According to r²SCAN, F₆KRbRh in P3m1, no. 156 has a F 2p orbital occupancy per atom of 5.6 and an occupied F 2p band center relative to the valence band maximum of -3.53 eV.

According to r²SCAN, AgCe₃GeS₇ in P6₃, no. 173 has an Ag 4d orbital occupancy per atom of 9.7, an occupied Ag 4d band center relative to the valence band maximum of -4.76 eV, a Ce 5d orbital occupancy per atom of 1.7, a Ce 4f orbital occupancy per atom of 1.2, an occupied Ce 4f band center relative to the valence band maximum of -0.24 eV and a Ge 4s orbital occupancy per atom of 1.2.

At the r²SCAN level, BHNa₂O₂ in Cmcm, no. 63 shows a H 1s orbital occupancy per atom of 1.1, an occupied H 1s band center relative to the valence band maximum of -3.10 eV, a B 2p orbital occupancy per atom of 1.4, an occupied B 2p band center relative to the valence band maximum of -3.78 eV, an O 2p orbital occupancy per atom of 5.1 and an occupied O 2p band center relative to the valence band maximum of -2.12 eV.

According to r²SCAN, N₂SbSc₃ in P6₃/mmc, no. 194 has a Sc 3d orbital occupancy per atom of 1.7, an occupied Sc 3d band center relative to the Fermi level of -3.35 eV, a Sb 5s orbital occupancy per atom of 1.6, an occupied Sb 5s band center relative to the Fermi level of -10.21 eV, a Sb 5p orbital occupancy per atom of 3.6 and an occupied Sb 5p band center relative to the Fermi level of -3.82 eV.

According to r²SCAN, CS₄Y₅ in I4/mmm, no. 139 has an Y 4d orbital occupancy per atom of 2.1, a C 2p orbital occupancy per atom of 3.4, an occupied C 2p band center relative to the Fermi level of -1.93 eV, a S 3p orbital occupancy per atom of 4.7 and an occupied S 3p band center relative to the Fermi level of -5.35 eV.

At the r²SCAN level, GaSi₃Ti₂ in Amm2, no. 38 shows a Ti 3d orbital occupancy per atom of 3.2, an occupied Ti 3d band center relative to the Fermi level of -2.06 eV, a Ga 4s orbital occupancy per atom of 1.1, an occupied Ga 4s band center relative to the Fermi level of -6.90 eV, a Ga 4p orbital occupancy per atom of 2.2 and an occupied Ga 4p band center relative to the Fermi level of -4.35 eV.

According to r²SCAN, AcO₈Pd₆Rb in Pm3̄, no. 200 has a Pd 4d orbital occupancy per atom of 8.6, an occupied Pd 4d band center relative to the Fermi level of -2.67 eV, an O 2p orbital occupancy per atom of 4.8 and an occupied O 2p band center relative to the Fermi level of -3.99 eV.

According to r²SCAN, Al₄Ni₃Rh in P4/mmm, no. 123 has a Ni 3d orbital occupancy per atom of 9.0, an occupied Ni 3d band center relative to the Fermi level of -2.39 eV, a Rh 4d orbital occupancy per atom of 8.5, an occupied Rh 4d band center relative to the Fermi level of -3.47 eV, an Al 3p orbital occupancy per atom of 2.3 and an occupied Al 3p band center relative to the Fermi level of -4.60 eV.

At the r²SCAN level, BaGe₂Pt in Cmcm, no. 63 shows a Ba 5p orbital occupancy per atom of 6.0, an occupied Ba 5p band center relative to the Fermi level of -13.93 eV, a Pt 5d orbital occupancy per atom of 9.0, an occupied Pt 5d band center relative to the Fermi level of -3.81 eV, a Ge 4s orbital occupancy per atom of 1.6 and an occupied Ge 4s band center relative to the Fermi level of -8.37 eV.

At the r²SCAN level, CoGdOsSi₂ in I4̄m2, no. 119 shows an Os 5d orbital occupancy per atom of 7.3, an occupied Os 5d band center relative to the Fermi level of -2.97 eV, a Si 3p orbital occupancy per atom of 2.9 and an occupied Si 3p band center relative to the Fermi level of -3.79 eV.

At the r²SCAN level, AsNi₄Sb₃Sr₂ in P4̄m2, no. 115 shows an As 4s orbital occupancy per atom of 1.8, an occupied As 4s band center relative to the Fermi level of -11.23 eV, an As 4p orbital occupancy per atom of 3.9 and an occupied As 4p band center relative to the Fermi level of -3.71 eV.

According to r²SCAN, quaternary Heusler CoCrFeGa in F4̄3m, no. 216 has a Ga 4s orbital occupancy per atom of 1.2, an occupied Ga 4s band center relative to the Fermi level of -7.70 eV, a Ga 4p orbital occupancy per atom of 2.7 and an occupied Ga 4p band center relative to the Fermi level of -3.80 eV.

At the r²SCAN level, AgAl₂Ga in R3̄m, no. 166 shows an Ag 4d orbital occupancy per atom of 9.7, an occupied Ag 4d band center relative to the Fermi level of -5.90 eV, a Ga 4s orbital occupancy per atom of 1.1, an occupied Ga 4s band center relative to the Fermi level of -5.97 eV, a Ga 4p orbital occupancy per atom of 2.0 and an occupied Ga 4p band center relative to the Fermi level of -4.53 eV.

According to r²SCAN, ZnMnScS4 in Imma has a Zn 3d orbital occupancy per atom of 10, an occupied Zn 3d band center relative to the Fermi level of -7.08 eV, a Mn 3d orbital occupancy per atom of 5.2, an occupied Mn 3d band center relative to the Fermi level of -3.55 eV, a Sc 3d orbital occupancy per atom of 1.6 and a S 3p orbital occupancy per atom of 4.9.

At the r²SCAN level, Y3P2Se in P-3m1 shows an Y 4d orbital occupancy per atom of 2.0, a P 3p orbital occupancy per atom of 4.0, an occupied P 3p band center relative to the Fermi level of -3.21 eV, a Se 4p orbital occupancy per atom of 4.7 and an occupied Se 4p band center relative to the Fermi level of -4.67 eV.

At the r²SCAN+rVV10 level, Pt₂RhTe₆ in C2/m, no. 12 shows a Te 5p orbital occupancy per atom of 4.1 and an occupied Te 5p band center relative to the Fermi level of -3.23 eV.

According to r²SCAN, HfO₅Y₂ in Cmcm, no. 63 has an Y 4d orbital occupancy per atom of 1.2, an occupied Y 4d band center relative to the valence band maximum of -2.12 eV, a Hf 5d orbital occupancy per atom of 1.7, an occupied Hf 5d band center relative to the valence band maximum of -2.59 eV, an O 2p orbital occupancy per atom of 4.9 and an occupied O 2p band center relative to the valence band maximum of -1.62 eV.

According to r²SCAN, NbRh₂Ta₅ in P4̄m2, no. 115 has a Ta 5d orbital occupancy per atom of 4.0, an occupied Ta 5d band center relative to the Fermi level of -2.43 eV, a Nb 4d orbital occupancy per atom of 4.3, an occupied Nb 4d band center relative to the Fermi level of -2.41 eV, a Rh 4d orbital occupancy per atom of 8.1 and an occupied Rh 4d band center relative to the Fermi level of -3.39 eV.

At the r²SCAN level, GaLa₂Zn₃ in Fmmm, no. 69 shows a La 5d orbital occupancy per atom of 2.5, an occupied La 5d band center relative to the Fermi level of -1.84 eV, a La 4f orbital occupancy per atom of 0.2, an occupied La 4f band center relative to the Fermi level of -1.20 eV, a Zn 3d orbital occupancy per atom of 9.9 and an occupied Zn 3d band center relative to the Fermi level of -7.26 eV.

At the r²SCAN level, Fe₂GaMoN in P4/mmm, no. 123 shows a Ga 4p orbital occupancy per atom of 2.4, an occupied Ga 4p band center relative to the Fermi level of -3.67 eV, a N 2p orbital occupancy per atom of 4.2 and an occupied N 2p band center relative to the Fermi level of -7.01 eV.

At the r²SCAN level, Ge₄La₂Pd₃Si in P4̄m2, no. 115 shows a La 5d orbital occupancy per atom of 2.1, an occupied La 5d band center relative to the Fermi level of -2.65 eV, a La 4f orbital occupancy per atom of 0.2, an occupied La 4f band center relative to the Fermi level of -1.90 eV, a Pd 4d orbital occupancy per atom of 9.2 and an occupied Pd 4d band center relative to the Fermi level of -3.75 eV.

According to r²SCAN+U, CrMn₂O₂₄P₆V₃ in P1, no. 1 has a Mn 3d orbital occupancy per atom of 5.1, an occupied Mn 3d band center relative to the valence band maximum of -3.20 eV, a Cr 3d orbital occupancy per atom of 4.0, an occupied Cr 3d band center relative to the valence band maximum of -3.22 eV, a V 3d orbital occupancy per atom of 3.0 and an occupied V 3d band center relative to the valence band maximum of -3.83 eV.

At the r²SCAN level, CS₂Te₃Y₆ in C2/m, no. 12 shows an Y 4d orbital occupancy per atom of 2.1, a C 2p orbital occupancy per atom of 3.4, an occupied C 2p band center relative to the Fermi level of -2.55 eV, a Te 5s orbital occupancy per atom of 1.6, an occupied Te 5s band center relative to the Fermi level of -12.28 eV and a Te 5p orbital occupancy per atom of 4.6.

According to r²SCAN+rVV10, C₈H₁₀N₂OS in P1̄, no. 2 has a C 2p orbital occupancy per atom of 2.7, an occupied C 2p band center relative to the valence band maximum of -5.31 eV, a H 1s orbital occupancy per atom of 0.6, an occupied H 1s band center relative to the valence band maximum of -6.43 eV, an O 2p orbital occupancy per atom of 4.2 and an occupied O 2p band center relative to the valence band maximum of -4.89 eV.